DFT results

H_i near the Al2O3/In0.5Ga0.5As(110) interface (8.0 Å into the In0.5Ga0.5As from interface 2, the lower (110) face of In0.5Ga0.5As against Al2O3, bonded to 1 As at charge +1, bonded to 1 Ga at charge -1) was studied in HSE (remark: one site in one model; one charge is only metastable; this method missed its lab check), where its transition level above valence band of In0.5Ga0.5As (+1/0) equals 1.08 eV, its transition level below conduction band of In0.5Ga0.5As (+1/0) equals -0.56 eV, its transition level above valence band of amorphous Al2O3 (+1/0) equals 4.44 eV, its transition level below conduction band of amorphous Al2O3 (+1/0) equals 1.00 eV, its transition level above valence band of In0.5Ga0.5As (+1/-1) equals 0.71 eV and its transition level below conduction band of In0.5Ga0.5As (+1/-1) equals -0.19 eV.
Within PBEsol ΔSCF on r2SCAN+rVV10 geometries, a C atom (in C3H8O3V; bonded to H, O and 2 C) of the adsorbed product of the step O-VO(OiPr)2* + H2O → O-VO(OH)(OiPr)* + iPrOH (earlier: VO(OiPr)3 binds at O-H and loses OiPr as iPrOH) on silanol-terminated SiO2 (α-cristobalite, (101) face) with 4.9 single ≡Si–OH sites per nm² (coverage = 0.61/nm2) (remark: its lab check passed, but had no case like this; the product may have lower forms) is found to have a core-level C 1s binding energy (from the vacuum level of the adsorbate-free surface, calibrated to one measured line) of 292.17 eV.
The reaction N-AlMe(OiPr)* + NH3 → N-Al(NH2)(OiPr)* + CH4 (co-reactant's ligand exchange; following N-H* + AlMe2(OiPr) → N-AlMe(OiPr)* + CH4; the grafted Al is bonded to one N and two NH2 of the surface) on β-Si3N4(0001) bearing 6.0 NH2 groups and 6.0 NH groups per nm² (1.50 nm² surface cell) was studied in HSE06-D3(BJ)//r2SCAN+rVV10 (remark: r2SCAN+rVV10 missed its lab check on barriers; a lower path may exist), where its reverse barrier (largest rise from a minimum to a saddle) equals 1.91 eV.
A W atom (in Cl4W; bonded to 4 Cl, and to 2 O of the surface) of the adsorbed product of the step O-H* + WCl5 → O-WCl4* + HCl on hydroxyl-covered monoclinic HfO2(-111) with OH densities of 2.3 nm⁻² (terminal) and 2.3 nm⁻² (bridging) (coverage = 0.76/nm2) was studied in r2SCAN on r2SCAN+rVV10 geometries (remark: the product may have lower forms), where its Bader charge of W (ground state) equals 2.40 e, its Bader charge of W (with the core hole, counting its charge) equals 2.23 e, its local spin moment of W (ground state) equals 0.80 μB, its local spin moment of W (with the core hole) equals 0.75 μB and its adsorbate's gain of Bader electrons with the core hole (which overstates the charge transfer) equals 0.53.
atomic Cl adsorbed on Si-terminated TaSi2(10-12) precovered with 7.9 CH3 per nm² (1.53 nm² cell) was studied in rev-vdW-DF2 (remark: the surface itself rearranges; the layer has a lower arrangement that the search missed), where its shortest bond from adsorbate Cl to surface Ta equals 2.50 Å.
Within r²SCAN, diffusion of interstitial gold in Pd2Si (space group P-62m) (remark: not checked against measurements; the whole cell distorts, so it may depend on the cell's size) is found to have a migration barrier (within the (001) plane) of 3.38 eV, a upper bound on the migration barrier (in all three dimensions) of 3.44 eV and a solution energy at the highest saddle (against bulk Au) of 4.05 eV.
one Cu adatom on the Ti(0001) surface biaxially compressed by 3% was studied in GGA-PBEsol (remark: the same calculation in r2SCAN+rVV10 missed its lab check on metal adatoms; the program warned about an electronic state; the clean slab's structure differs between functionals), where its adsorption energy from the free atom (negative if bound) equals -3.992 eV.
Within r2SCAN+rVV10, a free-standing (110) film of 8 cation layers cut from monoclinic (P21/c) Hf0.5Zr0.5O2 (Hf and Zr in alternate planes, with 3 HF taken up on each face per 38 Å² cell) (remark: not checked against measurements; sensitive to the arrangement of H) is found to have a mean bond length in cation layer 7 (counted from the face with the higher vacuum level) of 2.128 Å and a mean bond length in cation layer 8 (counted from the face with the higher vacuum level) of 2.103 Å.
The complex formed by a substitutional silicon impurity at the gallium site and a substitutional nitrogen impurity at the phosphorus site in zincblende GaP (charge -1, Cs symmetry, local vibrational mode: the 2nd highest of 8) was studied in r²SCAN, where its harmonic wavenumber equals 580 cm-1, its harmonic wavenumber (64-site cell, one k-point) equals 580 cm-1 and its harmonic wavenumber (¹⁵N in place of ¹⁴N at the defect's N) equals 563 cm-1.
Within r²SCAN, Al on Ti's site next to Y on Ti's site in anatase TiO2 (space group I41/amd) (charge -2) (remark: such values missed their lab check) is found to have an initial-state O 1s binding-energy shift from the perfect crystal (one atom 1.2 Å from the defect's centre) of -0.79 eV, an initial-state O 1s binding-energy shift from the perfect crystal (one atom 1.4 Å from the defect's centre) of -0.72 eV, an initial-state O 1s binding-energy shift from the perfect crystal (mean over 2 atoms 2.6 Å from the defect's centre) of -0.38 eV, an initial-state O 1s binding-energy shift from the perfect crystal (mean over 2 atoms 2.9 Å from the defect's centre) of -0.36 eV, an initial-state O 1s binding-energy shift from the perfect crystal (one atom 3.0 Å from the defect's centre) of -0.58 eV and an initial-state O 1s binding-energy shift from the perfect crystal (one atom 3.1 Å from the defect's centre) of -0.41 eV.
Within r2SCAN+rVV10//rev-vdW-DF2, the reaction Ru(CH2CHCHCH2)(PhEt)* → Ru(cyclo[C(CHCH3)CHCHCHCHCH])(CH2CHCHCH2)* + H* on Ru(0001) precovered with 5.0 O per nm² (1.59 nm² cell, PhEt: ethylbenzene) (remark: the same calculation in rev-vdW-DF2 missed its lab check on clean surfaces' barriers) is found to have an energy of the transition state relative to the gas-phase reactant of -2.70 eV and an energy of the transition state less that on the clean surface, both relative to the gas of 0.75 eV.
A Zn atom (neighbours O at 1.96, 2.08 and 2.12 Å; H at 1.62 Å; nearest metal Zn at 2.88 Å; 1.62 Å from the defect) at an O vacancy with one H 4.0 Å away (charge -1; as H on metal; the missing O was bonded to 1 In, 1 Ga and 1 Zn; the metals nearest to the vacant site are Ga at 1.4 Å, In at 1.7 Å, Zn at 2.2 Å, Zn at 3.3 Å and In at 3.5 Å) in non-crystalline InGaZnO4 was studied in LAK on r2SCAN geometries (remark: such values missed their lab check; a learned potential made the glass; metals trap two of the electrons, and in HSE06 such forms are almost never as stable as charge +1), where its quadrupole coupling C_Q of ⁶⁷Zn equals 21.9 MHz and its field-gradient asymmetry η equals 0.14.